DFT results

| Crystal | Symmetry | System | Theory | Remark | Result |
|---|---|---|---|---|---|
| cadmium aluminum indium oxide (Cd₂Al₃InO₈) | #166 | - | MACE-MPA-0 (machine-learned potential) | - | formation energy -2.3 eV per atom |
| RbCuHfN2 | P-4m2 | - | PET-OMAD-S (machine-learned potential) | - | volume 18 Å³ per atom |
| Nb3VSe4Te4 | P3m1 | - | LDA (VWN) | - | density of states within about 0.4 eV of the Fermi level 0.778 states/eV per atom; spin polarisation near the Fermi level -0.96 %; largest spin moment on one atom 0.199 μB |
| titanium monosilicide (TiSi) | - | film, in (100) orientation,, about 10 Å thick, with Al for the outermost Si | vdW-DF2 | - | density of states within about 0.2 eV of the Fermi level 0.707 states/eV per atom |
| ordered Ti₀.₅Zr₀.₅Te₂ | #10 | two-dimensional crystal, 1 layer | revPBE | - | work function 4.9 eV |
| hafnium zirconium tungsten carbide (Hf₂Zr₂WC₅) | #166 | N at the C position (next to 6 Zr), 6.67% N | DFT-PBEsol | doubtful: the cells may differ in a second way, such as a distortion that only some of them made, so their differences needn't come from the stated change | density of states within about 0.4 eV of the Fermi level 0.226 states/eV per atom |
| chromium monoboride (CrB) | #63 | (001) face, 14.5 Å film | DFT-r2SCAN | doubtful | net magnetic moment 0.2 μB per atom |
| lithium iron phosphide (LiFeP) | #129 | (100) face, 3.7 Å film | DFT-PBEsol | doubtful | work function 4.1 eV |